Simulation summary

We ran DFT (PBEsol) on Li₂SiGe₃As₆ (space group P1, No. 1) and found that its formation energy from the elements is -0.13 eV atom⁻¹. When Sn₂Pb₂MgSe₅ (space group Imm2, No. 44) is calculated with r2SCAN meta-GGA, the formation energy from the elements is -0.69 eV atom⁻¹. When Al₃InP₂As₂ (space group R3m, No. 160) is calculated with vdW-DF3-opt1 (remark: doubtful: it includes the strain energy of another functional's geometry), the formation energy from the elements is -0.46 eV atom⁻¹. We ran MACE-MPA-0 (machine-learned potential) on Mg2YCu2Ge2 (space group R-3m) and found that its formation energy from the elements is -0.40 eV atom⁻¹. When RuCo4In2Ga (space group I4mm) is calculated with r2SCAN meta-GGA (remark: doubtful: it includes the strain energy of another functional's geometry), the formation energy from the elements is 0.11 eV atom⁻¹. We ran PET-MAD-S 1.6 (machine-learned potential) on SnCu₂Au₂Sb (space group I4mm, No. 107) and found that its formation energy from the elements is -0.01 eV atom⁻¹. We ran r2SCAN meta-GGA on Ga₈Co₄Mg₄CaSr₂Ba (space group I4/mmm, No. 139) and found that its formation energy from the elements is -0.24 eV atom⁻¹. When BaSnS3 (space group C2/m) is calculated with MACE-MPA-0 (machine-learned potential), the formation energy from the elements is -1.08 eV atom⁻¹. When Sn₂SiGe (space group P6₃mc, No. 186) is calculated with HSE06 hybrid DFT (remark: doubtful: it includes the strain energy of another functional's geometry), the formation energy from the elements is 0.08 eV atom⁻¹. When AlInAg₆ (space group R-3, No. 148) is calculated with SOGGA (remark: doubtful: it includes the strain energy of another functional's geometry), the formation energy from the elements is -0.01 eV atom⁻¹. We ran DFT (PBEsol) on Pt₆IrFe (space group I4/mmm, No. 139) and found that its formation energy from the elements is -0.09 eV atom⁻¹. We ran optPBE-vdW on a freestanding sheet of Ge₂SeTe (space group P2₁/m, No. 11) (1L) (remark: doubtful: it includes the strain energy of another functional's geometry) and found that its formation energy from the elements is -0.09 eV atom⁻¹.